formula; space group; method; result
Mg2Rh6C; Fm-3m; HSE06; density of electronic states g(E) within roughly 0.2 eV on either side of the Fermi level 0.538 states/eV per atom
CaVB4; P6/mmm; PBEsol; "density of electronic states g(E) within roughly 0.2 eV on either side of the Fermi level 0.388 states/eV per atom; arithmetic mean of the Voigt and Reuss shear moduli 186.0 GPa; VRH Young's modulus 421.2 GPa; stiffness matrix element C11 498.2 GPa; stiffness matrix element C12 64.93 GPa; stiffness matrix element C13 59.91 GPa"